Simulation summary

a free-standing HfO2 slab (parent phase: non-polar orthorhombic Pbcn, orientation: (100), cation layers: 6) (orientation given for a 4.9 × 5.7 × 5.2 Å bulk cell, each surface carrying 1 adsorbed H2O per 30 Å²) was studied in HSE06 on r2SCAN+rVV10 geometries (remark: not checked against measurements; sensitive to the arrangement of H), where its magnitude of the difference between its faces' vacuum levels equals 0.00 eV and its change in ionisation energy from the bare film (from the bulk band edge, mean of both faces) equals -0.58 eV. Within r2SCAN on r2SCAN+rVV10 geometries, a free-standing (100) film of 6 cation layers cut from monoclinic (P21/c) Hf0.5Zr0.5O2 (Hf and Zr in alternate planes, with 2 × (O replaced by NH) on each face per 27 Å² cell) (remark: not checked against measurements; sensitive to the arrangement of H) is found to have a magnitude of the difference between its faces' vacuum levels of 0.00 eV. a free-standing (100) slab of polar orthorhombic (Pca21) ZrO2 with 6 cation layers (polar axis: c, adsorbed H2O: 1 per face, cell area: 26 Å²) was studied in r2SCAN on r2SCAN+rVV10 geometries (remark: not checked against measurements; sensitive to the arrangement of H), where its magnitude of the difference between its faces' vacuum levels equals 0.00 eV.